DFT results

## [NbO(C2H4NO2)(C2H5NO2)(OH)2](aq), distorted octahedral, singlet, ligand bound by 1 amine N and 2 carboxyl O, protonated at amine N; ligand, in any protonation state: glycinate
ωB97M-V/SMD//B3LYP-D4 with no outer waters results
WBI_min(Nb–O_carboxyl): 0.27
largest Wiberg index of the Nb–O bonds to carboxyl donor atoms: 0.48
Nb–N(amine) Wiberg bond index: 0.34
Wiberg bond index for Nb–O(oxido): 1.84
lowest Nb–OH WBI: 0.74
maximum Nb–OH Wiberg bond index: 0.87